Simulation summary

DFT-r2SCAN predicts that a sheet of Co3NiO8 (R-3m) (1 layer) has a net magnetic moment of 0.25 μB/atom. SCAN+rVV10 gives Y3IrPd2Al3 (P31m) a density of states within about 0.4 eV of the Fermi level of 0.676 states/eV per atom. r2SCAN+SOC predicts that the (110) surface of VRh4Pt4 (I4/mmm) (17.3 Å film) has a work function of 5.15 eV. DFT-r2SCAN predicts that the point defect O_{i}^0 in KLiMnCl6 (No. 149) (27-atom cell) has a net spin moment of the cell of 11 μB and a largest spin moment on one atom of 2.984 μB. DFT-HSE06 predicts that the point defect In_{Al} in AlB2N3 (No. 186) (25% In) (remark: doubtful) has a theoretical widest gap near the Fermi level of 0.849 eV. DFT-r2SCAN predicts that CoNi2Cu(1 1 0) (No. 123) (5.2 Å film) has a net magnetic moment of 0.84 μB/atom. DFT (LDA) predicts that a neutral Te vacancy (site 2 of 3) in a sheet of Sb6STe8 (30-atom cell) (remark: doubtful) has an electron affinity of 4.60 eV. rMS-RPBEl gives the point defect In_{Al} in VMoMnFeAl (No. 160) (1 in 7) a density of states within about 0.4 eV of the Fermi level of 0.593 states/eV per atom.